Calculated properties

We ran r2SCAN on HSE06 geometries on the F-Fe pair (F_N–Fe_Ga) in wurtzite gallium nitride (space group P6_3mc) (charge +1, spin 2, about Cs symmetry, nucleus: Ga with 4 N at 1.94 to 1.95 Å, 3.01 Å from the atom with the most spin, mean of 2 alike) and found that its ⁶⁹Ga quadrupole coupling constant is -2.66 MHz and its site spin magnetisation (Voronoi-cell integration) is 0.009 electrons.
We ran PBEsol on HSE06 geometries on the C-Li pair (C_O–Li_i) in beta-gallium oxide (space group C2/m) (charge 0, spin 1/2, on the O site with 4 Ga at a mean 2.01 Å, about C1 symmetry, nucleus: Ga with 5 O at 1.95 to 2.17 Å and 1 C at 2.05 Å, 2.05 Å from the atom with the most spin) (remark: this charge is never the stable one) and found that its ⁶⁹Ga quadrupole coupling constant is -33.5 MHz and its site spin magnetisation (Voronoi-cell integration) is 0.020 electrons.
When the Li-W pair (Li_Zn–W_In) in InGaZnO4 (IGZO) (space group P2/m) (Ga and Zn ordered in rows, charge +1, spin 1/2, on the In site with 6 O at a mean 2.19 Å, about C1 symmetry, nucleus: Ga with 5 O at 1.84 to 2.11 Å, 3.6 Å from the atom with the most spin) is calculated with r2SCAN on HSE06 geometries (remark: sensitive to the k-mesh), the ⁶⁹Ga quadrupole coupling constant is 23.7 MHz and the site spin magnetisation (Voronoi-cell integration) is 0.003 electrons.